formula, system, theory, remark, result
a-InGaZnO (In:Ga:Zn = 4:2:3), "In atom (neighbours O at 2.05, 2.08, 2.11, 2.20 and 2.22 Å; H at 2.18 Å; nearest metal Ga at 3.23 Å; 2.18 Å from the defect) at interstitial H (charge 0; as H on metal; nearest metals In at 2.0 Å, In at 2.2 Å, Ga at 2.3 Å, In at 2.5 Å and In at 3.3 Å)", HSE06 on r2SCAN geometries, a learned potential made the glass; this method's Ga and In couplings were 30 to 70% too small in two measured radicals; the isotropic part lacks core polarization; this form is never the stable one in HSE06, ¹¹⁵In Fermi contact hyperfine coupling -170 MHz; smallest-magnitude principal value of the ¹¹⁵In hyperfine tensor -165 MHz; ¹¹⁵In hyperfine interaction along the principal axis of second-strongest coupling -168 MHz; ¹¹⁵In A-tensor principal value (largest by absolute value) -176 MHz
amorphous InGaZnO4, "In atom (neighbours O at 2.08, 2.09, 2.18, 2.21 and 2.23 Å; nearest metal Ga at 3.08 Å; 4.6 Å from the defect) at an O vacancy (charge +1; the missing O was bonded to 1 In, 1 Ga and 1 Zn; nearest metals Ga at 1.7 Å, Zn at 2.1 Å, In at 2.4 Å, Zn at 3.0 Å and Ga at 3.5 Å)", DFT-r2SCAN, not checked against measurements; a learned potential made the glass; this method's Ga and In couplings were 30 to 70% too small in two measured radicals; the isotropic part lacks core polarization; this form is never the stable one in HSE06, ¹¹⁵In Fermi contact hyperfine coupling 50.6 MHz; smallest-magnitude principal value of the ¹¹⁵In hyperfine tensor 48.7 MHz; ¹¹⁵In hyperfine interaction along the principal axis of second-strongest coupling 48.9 MHz; ¹¹⁵In A-tensor principal value (largest by absolute value) 54.1 MHz
amorphous In-Zn oxide (In:Zn = 1:3), "In atom (neighbours O at 2.08, 2.08, 2.09 and 2.09 Å; nearest metal Zn at 3.08 Å; 4.33 Å from the defect) at an O vacancy (charge +1; the missing O was bonded to 1 In and 3 Zn; nearest metals In at 1.9 Å, Zn at 2.0 Å, Zn at 2.1 Å, Zn at 2.3 Å and Zn at 3.4 Å)", LAK on r2SCAN geometries, not checked against measurements; a learned potential made the glass; it may ionize in a larger cell; the isotropic part lacks core polarization; this form is never the stable one in HSE06, ¹¹⁵In Fermi contact hyperfine coupling 102 MHz; smallest-magnitude principal value of the ¹¹⁵In hyperfine tensor 100 MHz; ¹¹⁵In hyperfine interaction along the principal axis of second-strongest coupling 101 MHz; ¹¹⁵In A-tensor principal value (largest by absolute value) 104 MHz
a-InGaZnO (In:Ga:Zn = 1:1:2), "In atom (neighbours O at 2.05, 2.09, 2.11, 2.14 and 2.18 Å; nearest metal Zn at 3.03 Å; 4.65 Å from the defect) at an O vacancy (charge +1; the missing O was bonded to 1 In and 2 Ga; nearest metals Ga at 1.8 Å, Ga at 1.8 Å, In at 2.3 Å, Zn at 3.1 Å and Ga at 3.4 Å)", DFT-r2SCAN, not checked against measurements; a learned potential made the glass; this method's Ga and In couplings were 30 to 70% too small in two measured radicals; the isotropic part lacks core polarization; this form is never the stable one in HSE06, ¹¹⁵In Fermi contact hyperfine coupling 72.5 MHz; smallest-magnitude principal value of the ¹¹⁵In hyperfine tensor 68.1 MHz; ¹¹⁵In hyperfine interaction along the principal axis of second-strongest coupling 69.4 MHz; ¹¹⁵In A-tensor principal value (largest by absolute value) 79.8 MHz
a-In-Ga-O (cation ratio In:Ga = 1:2), "In atom (neighbours O at 2.11, 2.12, 2.12 and 2.30 Å; nearest metal Ga at 2.88 Å; 3.34 Å from the defect) at an O vacancy holding one H (charge 0; as H on metal; the missing O was bonded to 1 In and 2 Ga; nearest metals Ga at 1.6 Å, Ga at 1.7 Å, In at 2.9 Å, Ga at 3.1 Å and Ga at 3.2 Å)", LAK on r2SCAN geometries, not checked against measurements; a learned potential made the glass; the isotropic part lacks core polarization; this form is never the stable one in HSE06, ¹¹⁵In Fermi contact hyperfine coupling 1169 MHz; smallest-magnitude principal value of the ¹¹⁵In hyperfine tensor 1103 MHz; ¹¹⁵In hyperfine interaction along the principal axis of second-strongest coupling 1106 MHz; ¹¹⁵In A-tensor principal value (largest by absolute value) 1296 MHz
amorphous In-Ga oxide (In:Ga = 1:1), metal with the most spin at an O vacancy (charge +1), LAK on r2SCAN geometries, not checked against measurements; a learned potential made the glass; the isotropic part lacks core polarization; such forms are almost never the stable ones; some sites may ionize in a larger cell, isotropic ¹¹⁵In hyperfine coupling (mean over 12 sites where that is In) 3603 MHz; isotropic part of the ¹¹⁵In hyperfine tensor (lowest across 12 sites where the atom concerned is In) 1949 MHz; maximum isotropic ¹¹⁵In hyperfine coupling constant among 12 sites where that atom is In 7858 MHz; scatter (1σ) of the isotropic ¹¹⁵In hyperfine coupling (over 12 sites where that is In) 2111 MHz
amorphous form of In2O3, "In atom (neighbours O at 2.05, 2.08, 2.12 and 2.33 Å; nearest metal In at 3.26 Å; 2.1 Å from the defect) with the most spin in its sphere at an O vacancy holding one H (charge 0; as H on metal; the missing O was bonded to 3 In; nearest metals In at 1.6 Å, In at 2.1 Å, In at 2.4 Å, In at 3.1 Å and In at 3.8 Å)", DFT-r2SCAN, not checked against measurements; a learned potential made the glass; this method's Ga and In couplings were 30 to 70% too small in two measured radicals; the isotropic part lacks core polarization; this form is never the stable one in HSE06, ¹¹⁵In Fermi contact hyperfine coupling 1600 MHz; smallest-magnitude principal value of the ¹¹⁵In hyperfine tensor 1539 MHz; ¹¹⁵In hyperfine interaction along the principal axis of second-strongest coupling 1540 MHz; ¹¹⁵In A-tensor principal value (largest by absolute value) 1723 MHz
a-InGaZnO (In:Ga:Zn = 1:3:2), "In atom (neighbours O at 2.08, 2.13 and 2.13 Å; nearest metal Ga at 3.01 Å; 1.65 Å from the defect) with the most spin in its sphere at an O vacancy (charge +1; the missing O was bonded to 2 In, 1 Ga and 1 Zn; nearest metals In at 1.7 Å, Ga at 1.8 Å, Zn at 2.6 Å, In at 2.6 Å and Ga at 3.7 Å)", HSE06 on r2SCAN geometries, not checked against measurements; a learned potential made the glass; this method's Ga and In couplings were 30 to 70% too small in two measured radicals; the isotropic part lacks core polarization; this form is never the stable one in HSE06, ¹¹⁵In Fermi contact hyperfine coupling 3175 MHz; smallest-magnitude principal value of the ¹¹⁵In hyperfine tensor 3074 MHz; ¹¹⁵In hyperfine interaction along the principal axis of second-strongest coupling 3080 MHz; ¹¹⁵In A-tensor principal value (largest by absolute value) 3370 MHz
amorphous In-Ga oxide (In:Ga = 2:1), "In atom (neighbours O at 2.03, 2.07, 2.16, 2.19 and 2.21 Å; nearest metal Ga at 2.96 Å; 2.46 Å from the defect) at an O vacancy (charge +1; the missing O was bonded to 4 In; nearest metals In at 2.1 Å, In at 2.2 Å, In at 2.4 Å, In at 2.5 Å and Ga at 3.4 Å)", DFT-r2SCAN, not checked against measurements; a learned potential made the glass; it may ionize in a larger cell; this method's Ga and In couplings were 30 to 70% too small in two measured radicals; the isotropic part lacks core polarization; this form is never the stable one in HSE06, ¹¹⁵In Fermi contact hyperfine coupling 229 MHz; smallest-magnitude principal value of the ¹¹⁵In hyperfine tensor 224 MHz; ¹¹⁵In hyperfine interaction along the principal axis of second-strongest coupling 225 MHz; ¹¹⁵In A-tensor principal value (largest by absolute value) 238 MHz
amorphous In-Ga-Zn oxide (In:Ga:Zn = 5:1:3), "In atom (neighbours O at 2.11, 2.11, 2.12, 2.14 and 2.15 Å; nearest metal Ga at 3.05 Å; 4.4 Å from the defect) at an O vacancy (charge +1; the missing O was bonded to 3 In and 1 Zn; nearest metals Zn at 1.8 Å, In at 2.1 Å, In at 2.2 Å, In at 2.8 Å and Zn at 3.0 Å)", LAK on r2SCAN geometries, not checked against measurements; a learned potential made the glass; it may ionize in a larger cell; the isotropic part lacks core polarization; this form is never the stable one in HSE06, ¹¹⁵In Fermi contact hyperfine coupling 196 MHz; smallest-magnitude principal value of the ¹¹⁵In hyperfine tensor 192 MHz; ¹¹⁵In hyperfine interaction along the principal axis of second-strongest coupling 192 MHz; ¹¹⁵In A-tensor principal value (largest by absolute value) 205 MHz
a-InGaZnO (In:Ga:Zn = 2:3:1), "In atom (neighbours O at 2.05, 2.09, 2.17, 2.22 and 2.23 Å; nearest metal Ga at 3.08 Å; 4.29 Å from the defect) at an O vacancy (charge +1; the missing O was bonded to 2 Ga and 1 Zn; nearest metals Ga at 1.8 Å, Ga at 1.8 Å, Zn at 2.7 Å, Ga at 3.5 Å and Zn at 3.5 Å)", HSE06 on r2SCAN geometries, not checked against measurements; a learned potential made the glass; this method's Ga and In couplings were 30 to 70% too small in two measured radicals; the isotropic part lacks core polarization; this form is never the stable one in HSE06, ¹¹⁵In Fermi contact hyperfine coupling -32.3 MHz; smallest-magnitude principal value of the ¹¹⁵In hyperfine tensor -31.7 MHz; ¹¹⁵In hyperfine interaction along the principal axis of second-strongest coupling -32.1 MHz; ¹¹⁵In A-tensor principal value (largest by absolute value) -33.2 MHz
amorphous In-Zn oxide (In:Zn = 1:2), "In atom (neighbours O at 2.11, 2.14, 2.16, 2.20, 2.22 and 2.28 Å; nearest metal Zn at 2.92 Å; 2.82 Å from the defect) at interstitial H (charge 0; as H on metal; nearest metals Zn at 1.7 Å, In at 2.0 Å, Zn at 2.3 Å, In at 2.8 Å and In at 2.9 Å)", LAK on r2SCAN geometries, a learned potential made the glass; the structure isn't a minimum in HSE06; the isotropic part lacks core polarization; this form is never the stable one in HSE06, ¹¹⁵In Fermi contact hyperfine coupling -47.2 MHz; smallest-magnitude principal value of the ¹¹⁵In hyperfine tensor -46.3 MHz; ¹¹⁵In hyperfine interaction along the principal axis of second-strongest coupling -47.2 MHz; ¹¹⁵In A-tensor principal value (largest by absolute value) -48.0 MHz